Simulation summary

| Compound | Symmetry | System | observed | Method | Remark | Result |
|---|---|---|---|---|---|---|
| ScPt2Zn | P4/mmm | neutral Zn on the Pt site (ZnPt), 32-atom cell | - | v2-sregTM | - | electronic DOS in a window of about ±0.4 eV centered on the Fermi energy 0.302 states/eV per atom |
| LaGe2TaO8 | I-4 | In replacing Ge (InGe) (site 1 of 2), 1 in 4 | - | r2SCAN | - | average distance from the dopant site to its 4 nearest neighbors 2.160 Å; relative variation of the volume per atom 11.53 % |
| HfAu5Zn4 | P4/mmm | Ga replacing Zn (GaZn) (site 1 of 2), 1 in 16 | - | PBEsol | - | substitution energy E_sub 0.17 eV |
| SrAu2AgZn2 | P-3m1 | (10-10) facet, 15.4 Å film | - | HSE06 | - | electronic DOS in a window of about ±0.2 eV centered on the Fermi energy 0.324 states/eV per atom |
| diiron boride | I4/mcm | (100) facet, 10.0 Å film | Fe2B (I4/mcm): work function 3.3 eV | PBEsol | - | workfunction 3.75 eV |
| Au4ZnGe | Fddd | - | - | rev-vdW-DF2 | - | electronic DOS in a window of about ±0.4 eV centered on the Fermi energy 0.368 states/eV per atom |
| Au5Cu | P4/mmm | - | - | PBEsol | - | volume per atom 16.1 Å³/atom |
| BaNiGa2 | Cmcm | - | - | BEEF-vdW | - | electronic DOS in a window of about ±0.4 eV centered on the Fermi energy 0.581 states/eV per atom |
| AgZn2MnS4 | I-42m | - | - | HSE12 | - | electronic DOS in a window of about ±0.4 eV centered on the Fermi energy 0.204 states/eV per atom; degree of spin polarisation around E_F 99.31 %; max. atomic spin moment m_s 4.350 Bohr magnetons |
| manganese tungstate | Cmcm | neutral missing W atom (VW), 36-atom cell | - | PBEsol | not the ground state | net spin magnetisation per cell 26 Bohr magnetons; max. atomic spin moment m_s 4.000 Bohr magnetons |
| IrNi3Se8 | P-3m1 | two-dimensional structure, 2 layers | - | r²SCAN+rVV10 | - | cleaving energy 0.60 J m⁻² |
| Ge2CSn3Si2 | Cm | - | - | LDA | doubtful: it includes the strain energy of another functional's geometry | energy of mixing ΔE_mix (reference states: Ge3Sn3Si2 and C3Sn3Si2, both in space group Cm) 50.66 meV/atom |
| PdMoP2 | P6_3/mmc | neutral Pd on the Mo site (PdMo), 32-atom cell, from the pure elements | - | vdW-DF-cx | doubtful: it includes the strain energy of another functional's geometry | formation energy E_f 2.10 eV |
| Sc4RhPt2Pd | R-3m | - | - | r²SCAN+SOC | - | electronic DOS in a window of about ±0.4 eV centered on the Fermi energy 0.557 states/eV per atom |
| MnHgTe2 | R-3m | (11-20) facet, 7.6 Å film | - | BEEF-vdW | doubtful: it includes the strain energy of another functional's geometry | E_surf 0.32 J m⁻² |
| Pt2PdAl | Fmmm | - | - | r2SCAN | - | length of lattice vector a 7.661 Å; cell length b 7.689 Å; c lattice constant 7.965 Å |